Calculated properties

crystal; space group; theory; remark; highest Γ-point phonon frequency [cm^-1]
B₃Ta₃W; R3m; MACE-MPA-0 (machine-learned potential); without LO-TO splitting; 608